With r²SCAN, we obtain for a V_Cu⁰ center in RuCuAl₄ (I422) (cell size N_atoms = 24) a density of states N(E) averaged over approximately EF ± 0.4 eV of 0.465 states/eV per atom. With LDA, we obtain for a P_Si center in Ge₂Si (Cm) (sublattice concentration 1/10) (remark: doubtful: it includes the strain energy of another functional's geometry) a ΔE_sub of 0.47 eV. With GGA-PBEsol, we obtain for Zr₆CoInSb (P6̄2m) a volume of 20.6 A^3/atom. Calculations on sodium lanthanum titanate (I4̄2m) with r²SCAN yield a lattice parameter a of 5.430 angstrom and a c-axis lattice parameter of 7.819 angstrom. With GGA-PBEsol, we obtain for titanium(III) nitride(110) (film thickness 6.0 Å) a work function of 3.36 eV. Experiment gives TiN (Fm-3m) a work function of 4.6 eV. Calculations on a N_C center (next to 6 V) in MnVCS (P3m1) (with 12.5% nitrogen) with GGA-PBE yield a density of states N(E) averaged over approximately EF ± 0.4 eV of 0.715 states/eV per atom, a spin polarization near the Fermi level of 4.37 %, a net spin magnetic moment per cell of 14.33 μB and a largest local magnetic moment (spin contribution) of 2.188 μB. Calculations on 6R-TaSe2 (R3m) with GGA-PBE yield a density of states N(E) averaged over approximately EF ± 0.2 eV of 0.595 states/eV per atom. With r²SCAN, we obtain for a neutral S vacancy (next to 1 Hf and 2 Ti) in a sheet of Hf2ZrTiS8 (36-atom cell) (remark: doubtful: the moment doesn't fit the electron count, so bands are partly filled on this k-mesh) a net spin magnetic moment per cell of 1.5 μB and a largest local magnetic moment (spin contribution) of 0.511 μB. With r²SCAN, we obtain for RuFe₂Co₃ (P4/mmm) a net magnetization of 2.11 μB per atom. With r²SCAN+rVV10, we obtain for Mg₄CdS₅(100) (I4̄m2) (film thickness 8.1 Å) an electron affinity (EA) of 3.28 eV. Calculations on a Mo_Hf center (next to 3 C and 3 N) in Hf₂CN (R3̄m) (in-plane biaxial strain of -0.5%, (0001) orientation (pseudocubic {111}), 1-in-16 substitution) with GGA-PBEsol yield a ΔE_sub of 2.60 eV. Calculations on a (100) slab of rutile (titanium(IV) oxide) (film thickness 11.5 Å) with MACE-MPA-0 (machine-learned potential) yield a γ_surf of 0.60 J/m². In experiments on TiO2 (rutile, P42/mnm), the mean surface energy is 2.2 J/m² (calorimetry). With PET-MAD-S 1.6 (machine-learned potential), we obtain for a (111) slab of vacancy-ordered double perovskite rubidium hexabromostannate(IV) (Fm3̄m) (film thickness 19.1 Å) a γ_surf of 0.08 J/m². With GGA-PBE, we obtain for Mn₂InB₂(100) (Cmmm) (film thickness 8.6 Å) (remark: doubtful) a density of states N(E) averaged over approximately EF ± 0.2 eV of 1.008 states/eV per atom. With r²SCAN, we obtain for a Taᵢ⁰ center in elemental tantalum (Im3̄m) (32-atom host supercell, chemical potentials taken from the elemental phases) an E_f of 6.85 eV. Calculations on Td-tungsten(IV) telluride with PBE+D3(BJ) yield a formation energy from the elements of -0.09 eV atom⁻¹. Experimentally, it has a formation enthalpy of -38 kJ/mol (single crystal, 298.15 K, fluorine combustion calorimetry).